GGA-PBE run on PdAu2 (I4/mmm) finished: density of states within about 0.4 eV of the Fermi level = 0.432 states/eV per atom
DFT-LDA run on 1T-TiSe2 (P-3m1) finished: density of states within about 0.4 eV of the Fermi level = 0.346 states/eV per atom
rev-vdW-DF2 run on copper cobalt sulfide (No. 141), substitutional Bi on the Cu site (Bi_Cu), 1 in 4 finished: density of states within about 0.4 eV of the Fermi level = 0.370 states/eV per atom
GGA-PBEsol run on MoTe8W2Zr (No. 6) finished: density of states within about 0.4 eV of the Fermi level = 0.492 states/eV per atom
DFT-LDA run on ZrRe2 (P63/mmc) (remark: doubtful: the average over energy may be far from the value at the Fermi level itself, and can even change the other way) finished: density of states within about 0.4 eV of the Fermi level = 0.945 states/eV per atom
r²SCAN+rVV10 run on WMoGeSi3 (P4mm) finished: density of states within about 0.4 eV of the Fermi level = 0.127 states/eV per atom
r²SCAN run on Ru3CoNi4 (P2/m), Rh substituting for Ni (next to 4 Ni and 8 Ru), 1 in 16 finished: density of states within about 0.4 eV of the Fermi level = 1.136 states/eV per atom, spin polarisation near the Fermi level = -18.56 %, net spin moment of the cell = 21.34 μB, largest spin moment on one atom = 2.110 μB
GGA-PBEsol run on SrAlGe (P-6m2), neutral Al-on-Ge antisite, 24-atom cell finished: density of states within about 0.4 eV of the Fermi level = 0.385 states/eV per atom
SCAN run on ZrHf5N6 (C2/m) finished: density of states within about 0.4 eV of the Fermi level = 0.275 states/eV per atom
r²SCAN run on titanium diantimonide (No. 140) finished: density of states within about 0.4 eV of the Fermi level = 0.359 states/eV per atom
RPBE run on K6CSe (C2/m) (remark: doubtful: it relaxed to a cell whose proportions differ from the given one's by over 8%) finished: density of states within about 0.4 eV of the Fermi level = 0.561 states/eV per atom
GGA-PBE run on FeSb2Sc6 (No. 189) finished: density of states within about 0.4 eV of the Fermi level = 0.989 states/eV per atom
GGA-PBEsol run on tetragonal zirconium trialuminide, neutral Al vacancy (V_Al) (site 2 of 3), 40-atom cell finished: density of states within about 0.4 eV of the Fermi level = 0.318 states/eV per atom
r²SCAN run on Mo2P4TaW (No. 38), substitutional S on the P site (S_P) (next to 3 Mo, 1 Ta and 2 W), 25% S finished: density of states within about 0.4 eV of the Fermi level = 0.439 states/eV per atom
GGA-PBE run on fluorite-type cobalt disilicide (No. 225), substitutional As on the Si site (As_Si), 1 in 16 finished: density of states within about 0.4 eV of the Fermi level = 0.317 states/eV per atom
GGA-PBEsol run on Mo2Ta3W (No. 38), neutral Ta vacancy (V_Ta) (next to 4 Mo, 8 Ta and 2 W), 24-atom cell finished: density of states within about 0.4 eV of the Fermi level = 0.758 states/eV per atom
GGA-PBE run on tungsten mononitride (No. 186) finished: density of states within about 0.4 eV of the Fermi level = 0.679 states/eV per atom
DFT-LDA run on NP3Ta2Ti2 (No. 139) finished: density of states within about 0.4 eV of the Fermi level = 0.689 states/eV per atom
r²SCAN run on HfN2Zr (No. 187), substitutional C on the N site (C_N), 25% C finished: density of states within about 0.4 eV of the Fermi level = 0.242 states/eV per atom
r²SCAN run on Ba3O9TaTi2 (No. 164), substitutional N on the O site (N_O) (next to 2 Ti), 1 in 18 (remark: doubtful) finished: density of states within about 0.4 eV of the Fermi level = 0.143 states/eV per atom
GGA-PBE run on orthorhombic platinum monosilicide (No. 62), neutral Si on the Pt site (Si_Pt), 32-atom cell finished: density of states within about 0.4 eV of the Fermi level = 0.281 states/eV per atom
GGA-PBEsol run on YB2C2 (P4/mbm) finished: density of states within about 0.4 eV of the Fermi level = 0.166 states/eV per atom
GGA-PBEsol run on InPtSc (No. 157), neutral In on the Sc site (In_Sc), 27-atom cell finished: density of states within about 0.4 eV of the Fermi level = 0.524 states/eV per atom
r²SCAN run on Ge2IrMn (No. 191) finished: density of states within about 0.4 eV of the Fermi level = 0.436 states/eV per atom, spin polarisation near the Fermi level = -19.53 %, largest spin moment on one atom = 2.241 μB